[r2SCAN] Bi2MgO6Pt (P21/c): nearest neighbours (Pt–O) = 2.02 Å, nearest neighbours (Mg–O) = 2.08 Å, nearest neighbours (Bi–O) = 2.33 Å
[r2SCAN] ZrRuAs (Pnma): volume = 16.5 Å³ per atom
[r2SCAN] CF2GdY (P3m1): energy above hull = 1 meV/atom, cohesive energy = 6.15 eV/atom, density = 6.52 g/cm³
[r²SCAN+rVV10] Ac6LiS14Si2 (P3): field gradient Vzz (Li) = -0.02 ×10²¹ V/m²
[r²SCAN+U] CaCrO8P2 (C2/m): elastic constant (C11) = 143 GPa, elastic constant (C12) = 63.3 GPa, elastic constant (C13) = 33.3 GPa, elastic constant (C22) = 265 GPa, elastic constant (C23) = 68.4 GPa, elastic constant (C33) = 130 GPa
[r²SCAN+rVV10] P2Te4Ti5 (R-3m): reflectance (450 nm) = 46 %, reflectance (550 nm) = 47 %, reflectance (633 nm) = 48 %, reflectance (650 nm) = 48 %
[r²SCAN+U shifted to the HSE06 gap] Cr3MnO24P6 (P1): calculated onset above band gap = 0.01 eV, onset of direct absorption at 10 per μm = 1.18 eV, direct absorption at 589 nm = 32 per μm, efficiency of an ideal solar cell 0.5 μm thick by direct absorption = 33.0 %
[r²SCAN+U] Cl6CsRb2U (P21/c): electron density of states mass = 0.34 m_e, effective density of conduction states at 300 K = 5e+18 per cm³, distance to the next conduction band of its spin = 0.19 eV, distance to the conduction bottom of the other spin = 0.06 eV, hole density of states mass = 32 m_e, effective density of valence states at 300 K = 4.6e+21 per cm³
[r²SCAN+U] C2CeKO6 (C2/c): distance to the next valence band of its spin = 0.00 eV, distance to the valence top of the other spin = 2.12 eV
[r2SCAN] FeMnTiV (P4mm): volume = 13.3 Å³ per atom
[r2SCAN] Mg2Na3NpSe6 (C2/m): electrons per atom (filled shells, Np 6d) = 2.5, electrons per atom (filled shells, Np 5f) = 3.9, band centre from the valence band top (filled shells, Np 5f) = -0.82 eV, electrons per atom (filled shells, Se 4p) = 4.9, band centre from the valence band top (filled shells, Se 4p) = -1.59 eV
[r²SCAN+rVV10] GaPtSr2 (R3m): mean Bader basin volume (Sr) = 36.0 Å³, mean Bader basin volume (Pt) = 36.6 Å³, mean Bader basin volume (Ga) = 24.5 Å³